ZrPt3 (P63/mmc) was studied in r²SCAN, where its Fermi-level DOS projected onto Zr 4d orbitals (per eV per Zr atom) equals 0.083 and its Fermi-level DOS projected onto Pt 5d orbitals (per eV per Pt atom) equals 0.13. Au<sub>2</sub>Ca<sub>3</sub>Pt (Cmmm) was studied in r²SCAN, where its ρλ product along the least favorable axis equals 12.3 ×10⁻¹⁶ Ω m². C<sub>4</sub>Nb<sub>4</sub>Ta (I4/m) was studied in r²SCAN, where its unscreened Drude plasma energy equals 4.00 eV, its minimum unscreened ħω_p over polarizations equals 3.84 eV, its lowest plasmon energy equals 22.86 eV, its solar energy absorption of an opaque layer equals 42 %, its T<sub>lum</sub> (film thickness 10 nm) equals 21 % and its hyperbolic bandwidth equals 0.00 eV. Within r2SCAN+rVV10, La<sub>3</sub>RuSb (Pnma) is found to have a computed band gap in the presence of spin-orbit coupling of 0.00 eV.